transition-state theory on PBEsol with r2SCAN+rVV10's prefactor run on single Ta adatom at an A step (with a square microfacet) of Ir(111) (remark: the same calculation in r2SCAN+rVV10 missed its lab check on barriers; the prefactor is assumed, and may be tenfold off) finished: frequency per pathway of exchange descent at the step edge at 25 °C = 3.3 s⁻¹, frequency per pathway of exchange descent at the step edge at 100 °C = 810 s⁻¹, frequency per pathway of exchange descent at the step edge at 250 °C = 430000 s⁻¹, frequency per pathway of exchange descent at the step edge at 400 °C = 1.4e+07 s⁻¹
transition-state theory with Eckart tunneling on PBE0-D3(BJ)//ωB97X-D3(BJ) run on reaction of BCl(CH3)2 with HCl to form BCl2CH3 and CH4 in the gas phase (remark: the same calculation in ωB97M-V missed its lab check on rates) finished: log10 k_HPL at 100 °C (k in cm³/molecule/s) = -26.2, log10 k_HPL at 200 °C (k in cm³/molecule/s) = -23.5, log10 k_HPL at 300 °C (k in cm³/molecule/s) = -21.7, log10 k_HPL at 400 °C (k in cm³/molecule/s) = -20.4
RPBE ΔSCF on r2SCAN+rVV10 geometries run on TiN(111) slab capped by a complete layer of NH in place of the next N plane, F atom (bonded to Ti of the surface; one of 2 alike) of reacted XeF2 (split into Xe (with no bond to the surface) and 2 × F (on Ti)), adsorbed at an areal density of 1.08/nm² (remark: not checked against measurements; an idealized termination; other products may be lower) finished: F 1s BE shift (after adding the work function of the surface without adsorbates, reference: F attached to Xe in XeF2 vapor) = -5.09 eV
HSE06 hybrid DFT run on zinc-blende GaAs (space group F-43m), B on Ga's site next to Ga on As's site, in its lowest form at each charge finished: trace of the relaxation volume tensor for q = -1, E_F at the VBM = -17.9 Å3, relaxation volume in charge state -1 with the Fermi level at the conduction band minimum = -36.6 Å3, min. slope of formation energy vs. (001) biaxial tensile strain across orientational variants of the defect, q = -1, E_F = VBM = 65 meV/%, max. slope of formation energy vs. (001) biaxial tensile strain across orientational variants of the defect, q = -1, E_F = VBM = 106 meV/%, minimum ∂E_form/∂ε over orientations, uniaxial tension along [110] with lateral relaxation, charge state -1, Fermi level at E_v = 26 meV/%, upper limit over orientations of the formation energy vs. tensile strain slope, uniaxial stress along [110], charge -1, Fermi energy at the valence band edge = 75 meV/%
r2SCAN meta-GGA run on an O vacancy with added H near the interface of Al2O3 on Ge(001), 0.4 Å into the amorphous Al2O3 from interface 1, the upper (001) face of Ge against Al2O3 (remark: one site in one model; includes a wider rearrangement of the stack; not checked against measurements) finished: hydrogen binding energy relative to the interstitial 5.8 Å inside amorphous Al2O3, with the Fermi level at the germanium valence band maximum (positive if bound) = 0.13 eV, E_b (>0 bound) vs. interstitial H at 5.8 Å in a-Al2O3, E_F at Ge mid-gap = 0.13 eV, E_b (>0 bound) vs. interstitial H at 5.8 Å in a-Al2O3, E_F = E_CBM(Ge) = 0.13 eV
LAK on r2SCAN geometries run on Ge-doped InGaZnO4 (R3m, 4% of Ga sites, 4.9×10²⁰ cm⁻³), non-SOC calculation, crystal with distinct Ga and Zn layers, ordered array of charge-neutral dopants, undoped lattice constants from r2SCAN (remark: the same calculation in HSE06 missed its lab check) finished: c-axis optical effective mass of the undoped host at the same electron density in the rigid-band approximation = 0.361 mₑ, m*_opt ⊥ c (undoped host, rigid bands, same n) = 0.358 mₑ
r2SCAN+rVV10//rev-vdW-DF2 run on the reaction Co(Me-amd)2* + O* → Co(Me-amd)* + CH3NC(CH3)(O)NCH3* on Co(0001), Me-amd: N,N'-dimethylacetamidinate (remark: this method puts whole depositions too far uphill; its magnetic state may differ from rev-vdW-DF2's) finished: reaction energy E_rxn, non-interacting separate adsorbates = 1.18 eV
ωB97X-D3(BJ) run on gas-phase ligand exchange ScCp2Cl + Zn(C2H5)2 → Sc(C2H5)Cp2 + Zn(C2H5)Cl finished: Sc-C distance (new bond, first product) = 2.19 Å, Mayer bond order of the first product's new scandium–carbon bond = 0.94, Hirshfeld partial charge on the Sc atom of the first product = 0.39 e, r_Zn–Cl (new bond in product 2) = 2.11 Å, Mayer bond order between the newly bonded Zn and Cl atoms in the second product = 1.02, Hirshfeld partial charge q(Zn) in the second product = 0.50 e
rev-vdW-DF2 run on amorphous SiO2 surface model (OH coverage = 4.1 nm⁻²), band of the O-H stretch of OH bonded to Si (2 modes per cell) at the reacting site before the step O-H* + SiMe3(OMe) → O-SiMe2(OMe)* + CH4, simulation cell of 1.5 nm² (remark: not checked against measurements; one small patch, and a learned potential made the glass) finished: out-of-plane IR intensity per cell = 100 km/mol
HSE06 on r2SCAN geometries run on amorphous Ga-Zn oxide (Ga:Zn = 2:1), O atom (bonded to 2 Ga and 1 Zn; 3.42 Å from the defect) at an O vacancy (charge 0; the missing O was bonded to 2 Ga and 1 Zn; nearest metals Ga at 1.5 Å, Ga at 1.7 Å, Zn at 2.6 Å, Zn at 3.2 Å and Ga at 3.6 Å) (remark: such values missed their lab check; a learned potential made the glass) finished: ¹⁷O quadrupolar coupling constant C_Q = 5.49 MHz
RPBE//r2SCAN+rVV10 run on bare bixbyite In2O3(111), reaction InCl3* + CO(g) → InCl3(CO)* at a top In atom (originally bonded to 5 O), 1.78 nm² cell (remark: not checked against measurements; a state may be metastable; the last uptake includes an O atom's return to its site) finished: energy of reaction for ligand uptake = -0.28 eV
ωB97M-V//r2SCAN+rVV10 run on GaF3(01-12) at its fivefold site, reaction Ga(tfac)2* + F* + Htfac(g) → Ga(tfac)3* + HF(g) (tfac = trifluoroacetylacetonate) at a top Ga atom (originally bonded to 5 F), cell area 2.01 nm² (remark: not checked against measurements; a state may be metastable) finished: energy of reaction for ligand uptake = 0.88 eV
r2SCAN + a Boltzmann size-effect model run on intermetallic Ni3Sn4 (space group C2/m, No. 12), (111) surface orientation, in-plane transport direction orthogonal to [1-10], no grain boundaries, purely diffuse surface scattering (remark: not checked against measurements; its bulk resistivity comes from a calculation that missed its lab check) finished: ρ_film (5 nm, 295 K) = 28.8 μΩ cm, ρ_film (10 nm, 295 K) = 20.4 μΩ cm, ρ_film (20 nm, 295 K) = 16.0 μΩ cm
r2SCAN with HSE06 band edges run on YAG (Y3Al5O12) (space group Ia-3d), Bi on the Al site, at the 16a Wyckoff position, CN = 6 (O), d_avg = 1.92 Å, growth conditions most favourable for incorporation, Δμ(Bi) = 0 eV, Δμ(Al) = -5.19 eV, zero = pure element (remark: not checked against measurements) finished: E_form at the VBM (q = +2) = -2.51 eV, E_form at the VBM (q = +1) = -0.13 eV, E_form at the VBM (q = 0) = 2.34 eV, midgap formation energy = 2.34 eV
r2SCAN+rVV10 run on hydroxylated anatase-phase TiO2 (001), terminal OH site density 4.7 per nm², reaction O-TiCl3* + O → O-TiOCl2* + Cl (ligand's substitution by a radical; following O-H* + TiCl4 → O-TiCl3* + HCl; the grafted Ti is bonded to one O and one OH of the surface), surface supercell of 1.28 nm² (remark: not checked against measurements) finished: reaction energy from separated reactants to separated products = -0.21 eV
TASK on r2SCAN geometries run on heavily magnesium-doped BP (F-43m, 1.3×10²¹ dopant atoms/cm³ on 3.12% of the boron sites), regularly spaced neutral dopants, constrained to the pristine r2SCAN cell, no SO coupling (remark: not checked against measurements) finished: spectral weight of the band crossing E_F after unfolding = 56 %, Mg-projected weight of the band at E_F = 2.8 %, projected weight of the undoped band on the atom to be replaced, at the Fermi surface = 1.3 %
r2SCAN ΔSCF on r2SCAN+rVV10 geometries run on fluorinated monoclinic HfO2(-111) surface (18.3 F/nm²), surface F atom (bonded to 2 Hf; 1.4 Å below the adsorbate-free surface's top heavy atom) beside intact adsorbed Ta(NMe2)5, adsorbed at an areal density of 0.76/nm² (remark: its lab check passed, but had no case like this; the surface is metastable, as it has a lower form; a bond of the surface opens) finished: F 1s core ionization energy (relative to the vacuum level of the surface with no adsorbate, calibrated using one experimental peak) = 693.10 eV
PBEsol ΔSCF on r2SCAN+rVV10 geometries run on beta-Si3N4 (0001) (clean surface), C atom (bonded to 3 H and C; one of 9 alike) of intact adsorbed Ta(NtBu)(NEt2)3, adsorbed at an areal density of 0.67/nm² (remark: its lab check passed, but had no case like this; the surface is metastable, as it has a lower form) finished: C 1s core ionization energy (relative to the vacuum level of the surface with no adsorbate, calibrated using one experimental peak) = 290.63 eV
ωB97M-V//ωB97X-D3(BJ) run on gas-phase dissociative ionization e⁻ + NbCl5(thf) → NbCl5⁺ + THF + 2 e⁻, thf: tetrahydrofuran (remark: not checked against measurements) finished: E_th (thermochemical, 0 K) = 11.21 eV
GGA-PBEsol run on otherwise clean Si0.25Ge0.75(001)-2×1, band of the bend of SiH bonded to two Ge and Si (the lower in wavenumber of 2 such; one mode per cell) at the reacting site before the step H* + H* → H2(g) (at neighbouring atoms of two dimers in one row (Si-H and Si-H)), simulation cell of 2.5 nm² (remark: not checked against measurements; rough, from few k-points) finished: IR band intensity per simulation cell (sum over both field directions parallel to the surface) = 73 km/mol
HSE06 (partly with r2SCAN force constants) + T-matrix run on 4H-SiC (space group P63mc), Ge on C's site, 4H polytype, hexagonal (h) C site, charge +1, 1 unpaired electron (remark: not checked against measurements; the defect's scattering is probably a little low; a charged defect's resonance can depend on the cell's size; leaves out scattering by the defect's spin or reorientation; rough, as its electronic state depends on the k-points; the force constants are rough) finished: frequency of the lowest phonon-scattering resonance, sharp or broad, determined from scattering phase shifts = 4.5 THz
DD-r2SCAN run on α-quartz GeO2, Mg substituting for Ge (Mg_Ge), spin-polarized, total moment 0 μB at charge state 0 and 1 μB at charge state -1, not the lowest-energy structure but a metastable one at charge state -1 (remark: it has rearranged away from the named sites; such values missed their lab check) finished: vertical electron photoionization energy of the defect in charge state -1 = 3.89 eV, vertical photoluminescence energy for hole capture at charge -1 = 3.94 eV
r2SCAN meta-GGA run on oxygen on the nitrogen site near the Al2O3/GaN(0001) interface, Al2O3/GaN interface 1, gallium-polar (0001) orientation of the GaN, 0.9 Å into the GaN (remark: one site in one model; one charge is only metastable; the same calculation in HSE06 missed its lab check) finished: E(+1/0) − E_V, with E_V of GaN = 3.08 eV, E(+1/-1) − E_V, with E_V of GaN = 2.63 eV
DD-PBE0 on HSE06 geometries run on wurtzite AlN (space group P63mc), Ni on Al's site, charge -2, spin 1/2, about Cs symmetry, nucleus: Al with 4 N at 1.88 to 1.89 Å, 5.06 Å from the atom with the most spin finished: quadrupole coupling constant C_Q(²⁷Al) = -0.50 MHz, Voronoi spin population of the atom = 0.001 electrons